monoclinic C1 N1 Ti2 V2 (Pm, monoclinic); PET-OMat-S (machine-learned potential) (remark: without LO-TO splitting); maximum zone-center phonon frequency (no LO-TO splitting) 687 cm⁻¹
Sn5SiAs6 (Cm); rVV10 (remark: without LO-TO splitting); maximum zone-center phonon frequency (no LO-TO splitting) 348 cm⁻¹
trigonal Cd2 Hg1 Sn3 Te6 (P3m1, trigonal); hybrid DFT (HSE06) (remark: without LO-TO splitting); maximum zone-center phonon frequency (no LO-TO splitting) 152 cm⁻¹
hexagonal Li1 Te2 V1 (P63/mmc, hexagonal), (0001)-plane biaxial strain: +1%; DFT (r2SCAN) (remark: without LO-TO splitting); maximum zone-center phonon frequency (no LO-TO splitting) 326 cm⁻¹
hexagonal Ge1 Mo4 Sn3 (P-6m2, hexagonal); hybrid DFT (HSE06) (remark: without LO-TO splitting); maximum zone-center phonon frequency (no LO-TO splitting) 261 cm⁻¹
orthorhombic Ge2 Si1 (Imm2, orthorhombic); DFT (r2SCAN) (remark: without LO-TO splitting); maximum zone-center phonon frequency (no LO-TO splitting) 410 cm⁻¹
rhombohedral Ag1 Cu1 F6 (R-3, rhombohedral), (11-20)-plane biaxial strain: +1.2%; HISS (remark: without LO-TO splitting); maximum zone-center phonon frequency (no LO-TO splitting) 608 cm⁻¹
Cu2Sb-type manganese aluminum germanide (P4/nmm, tetragonal), (110)-plane biaxial strain: -2%; DFT (r2SCAN) (remark: without LO-TO splitting); maximum zone-center phonon frequency (no LO-TO splitting) 374 cm⁻¹
CdHgZn2Te4 (I-4); hybrid DFT (HSE06) (remark: without LO-TO splitting); maximum zone-center phonon frequency (no LO-TO splitting) 174 cm⁻¹
monoclinic Al1 Bi4 In3 (Pm, monoclinic); DFT (r2SCAN) (remark: without LO-TO splitting); maximum zone-center phonon frequency (no LO-TO splitting) 267 cm⁻¹
tetragonal Al3 Co1 Mn2 (P4/mmm, tetragonal); MACE-MPA-0 (machine-learned potential) (remark: without LO-TO splitting); maximum zone-center phonon frequency (no LO-TO splitting) 317 cm⁻¹
hexagonal Os1 P1 Ta1 (P-62m, hexagonal); DFT-PBEsol (remark: without LO-TO splitting); maximum zone-center phonon frequency (no LO-TO splitting) 429 cm⁻¹
orthorhombic Mg1 O4 Sc2 (Imma, orthorhombic); DFT-PBEsol (remark: without LO-TO splitting); maximum zone-center phonon frequency (no LO-TO splitting) 691 cm⁻¹
SnPtS2Se2 (P-3m1), -2% biaxial strain in the (0001) plane; rev-vdW-DF2 (remark: without LO-TO splitting); maximum zone-center phonon frequency (no LO-TO splitting) 328 cm⁻¹
Ba2ZrGeO6 (Fm-3m); DFT (r2SCAN) (remark: without LO-TO splitting); maximum zone-center phonon frequency (no LO-TO splitting) 754 cm⁻¹
rhombohedral Gd1 H6 Rh1 (R-3m, rhombohedral); hybrid DFT (HSE06) (remark: without LO-TO splitting); maximum zone-center phonon frequency (no LO-TO splitting) 2066 cm⁻¹